compound; space group; method; result
C14H14O2S2; P-1; r2SCAN+rVV10; "S 3p PDOS per atom integrated over occupied states 4.0; centroid of the occupied S 3p PDOS (E_VBM = 0) -2.79 eV"
ZrVO4; P21/c; r2SCAN+U; "hole effective mass along the c axis 6.1 m0; hole eff. mass (b direction) 8.4 m0"
Ti₂NbGa₄; #139; DFT-r2SCAN; "imaginary part of the interband dielectric function at 0.5 eV 53; imaginary part of the interband dielectric function at 0.75 eV 29; imaginary part of the interband dielectric function at 1 eV 24; imaginary part of the interband dielectric function at 1.25 eV 22; imaginary part of the interband dielectric function at 1.5 eV 21; imaginary part of the interband dielectric function at 2 eV 19"
Sr₁₁In₇; #225; DFT-r2SCAN; net spin moment 0.00 μ_B/atom